Compound  Case  Functional  Remark  Result
gas-phase reaction Zn(acac)2(C2H4) → Zn(acac)2 + C2H4  acac: acetylacetonato  ωB97M-V//PBE0-D3(BJ)  not checked against measurements; a ligand is only loosely held  bond dissociation energy at 298 K (as an enthalpy) 12.5 kJ mol⁻¹; Gibbs free energy of reaction at 298 K and 1 bar -21 kJ mol⁻¹; Gibbs free energy of reaction at 500 K and 1 bar -48 kJ mol⁻¹; Gibbs free energy of reaction at 700 K and 1 bar -75 kJ mol⁻¹
gas-phase reaction Ga(OSiMe3)3 → Ga(OSiMe3)2 + OSiMe3  -  r²SCAN-D4//PBE0-D3(BJ)  not checked against measurements  bond dissociation energy at 298 K (as an enthalpy) 423.8 kJ mol⁻¹
gas-phase reaction NHI2 → NHI + I  -  PBE0-D3(BJ)  not checked against measurements  bond dissociation energy at 298 K (as an enthalpy) 127.7 kJ mol⁻¹; ΔrS(298 K, 1 bar) 128 J/(mol K)
gas-phase reaction Ge(dmap)2 → Ge(dmap) + dmap  dmap: 1-dimethylamino-2-propoxo  CCSD(T)//PBE0-D3(BJ)  not checked against measurements  bond dissociation energy at 298 K (as an enthalpy) 412.9 kJ mol⁻¹
gas-phase reaction GeMe3(OiPr) → GeMe2(OiPr) + Me  -  CCSD(T)//PBE0-D3(BJ)  -  bond dissociation energy at 298 K (as an enthalpy) 337.8 kJ mol⁻¹
gas-phase reaction RuCpEt(CO)2 → RuCpEt(CO) + CO  -  ωB97M(2)//PBE0-D3(BJ)  this method missed its lab check  bond dissociation energy at 298 K (as an enthalpy) 144.1 kJ mol⁻¹
gas-phase reaction ZrF4 → ZrF3 + F  -  PBE0-D3(BJ)  not checked against measurements  bond dissociation energy at 298 K (as an enthalpy) 638.2 kJ mol⁻¹; ΔrS(298 K, 1 bar) 148 J/(mol K)
gas-phase reaction Te(vinyl)2 → Te(vinyl) + vinyl  -  ωB97M-V//PBE0-D3(BJ)  not checked against measurements  bond dissociation energy at 298 K (as an enthalpy) 252.6 kJ mol⁻¹; Gibbs free energy of reaction at 298 K and 1 bar 202 kJ mol⁻¹; Gibbs free energy of reaction at 500 K and 1 bar 167 kJ mol⁻¹; Gibbs free energy of reaction at 700 K and 1 bar 133 kJ mol⁻¹